Formula  Case  Theory  Remark  Distance of closest approach (at 1000 eV) [Å]
isolated neutral H–Al atom pair  energies in the center-of-mass system, collision at zero impact parameter, lowest state found  scalar-relativistic CCSD(T)  not checked against measurements  0.1048